Calculated properties

| Crystal | Case | Theory | Remark | Al 2p3/2 chemical shift referenced to the substrate's own Al 2p3/2 line [eV] |
|---|---|---|---|---|
| bare alpha-Al2O3 (0001) | surface Al atom (bonded to 3 O, and to N of the adsorbate; 0.1 Å above the adsorbate-free surface's top heavy atom) beside intact adsorbed NF3, surface concentration Γ = 0.73 nm⁻² | PBEsol ΔSCF on r2SCAN+rVV10 geometries | its lab check passed, but had no case like this; at best metastable, as a reacted form is lower | 0.23 |